Be$_{2}$Zn$_{4}$SeTe$_{5}$ (Cm, no. 8), neutral Zn vacancy (V$_\text{Zn}$) (site 3 of 4), 36-atom supercell
functional: DFT-HSE06
computed widest band gap in the vicinity of the Fermi level: 2.171 eV
computed gap between the highest occupied and lowest unoccupied levels: 0.000 eV